DFT results

Task: estimate the GGA-PBE result for orthorhombic YAl2GaN4 (space group Cmmm, #65) (remark: doubtful).
Answer: m_e* 0.21 m₀

Q: What does r2SCAN meta-GGA give for cubic perovskite yttrium monoaluminate (at 5 GPa)?
A: The m_e* is 0.46 m₀.

Q: What does SCAN give for YInN2 (space group R-3m)?
A: The m_e* is 0.20 m₀.

Task: estimate the GGA-PBE result for orthorhombic Ba2TiSnO6 (space group Pmm2, #25) (+1.6% uniaxial strain along [001], other dimensions held).
Answer: m_e* 0.37 m₀

Task: estimate the GGA-PBE result for a sheet of W2MoS3Se3 (+1% biaxial strain in its plane).
Answer: m_e* 0.39 m₀

Task: estimate the revPBE result for tetragonal HfSnO4 (space group P-4m2, #115).
Answer: m_e* 0.29 m₀

Task: estimate the GGA-PBEsol result for trigonal ordered Mg0.375Zn0.625O (space group P3m1, #156) (+1.5% shear strain between [11-20] and [0001]).
Answer: m_e* 0.23 m₀

Task: estimate the DFT-LDA result for monoclinic Sn2SiS4 (space group P2_1/c, #14) (remark: doubtful).
Answer: m_e* 0.85 m₀

Q: What does RPBE give for tetragonal lithium indate (-2.4% biaxial strain in the (001) plane)?
A: The m_e* is 0.25 m₀.

Task: estimate the GGA-PBEsol result for KCNS (space group Pbcm) (remark: doubtful: the result may have an error that comes from the set-up or the analysis).
Answer: m_e* 0.92 m₀

Task: estimate the revPBE+D3(BJ) result for rhombohedral NaGaSTe (space group R3m, #160).
Answer: m_e* 0.14 m₀

Q: What does GGA-PBE give for rhombohedral ordered MgTe0.25Se0.75 (space group R3m, #160) (-3% biaxial strain in the (0001) plane, other dimensions held)?
A: The m_e* is 0.19 m₀.

Q: What does GGA-PBEsol give for monoclinic Mg5CdO6 (space group Cm, #8)?
A: The m_e* is 0.32 m₀.

Q: What does r2SCAN meta-GGA give for monoclinic Y2HfGeO7 (space group Cm, #8) (at 2.5 GPa)?
A: The m_e* is 0.61 m₀.

Q: What does GGA-PBE give for brookite titanium(IV) oxide (space group Pbca, #61) (-3% uniaxial strain along [001]) (remark: doubtful)?
A: The m_e* is 1.73 m₀.
Experiment gives unstrained TiO2 (anatase, I41/amd) an electron mass of 1 m_e (approximate).

Q: What does r2SCAN meta-GGA give for cubic Sr2HfSnO6 (space group Fm-3m, #225) (at 2 GPa)?
A: The m_e* is 0.36 m₀.